First-principles data

- aqueous conversion of [Zr(C4H4O5)(OH)2(H2O)2] (distorted pentagonal bipyramidal, singlet, ligand bound by 1 alcohol OH and 2 carboxyl O, protonated at coordinated alcohol O) to [Zr(C4H5O5)(OH)3(H2O)] (octahedral, singlet, ligand bound by 1 alcohol OH and 1 carboxyl O, protonated at carboxyl O and coordinated alcohol O), balanced by liquid water; ligand, in any protonation state: L-malate: LC-ωPBE-D3(BJ)/SMD//B3LYP-D4 with no outer waters (remark: not checked against measurements) standard Gibbs energy change at 25 °C 7.0 kJ mol⁻¹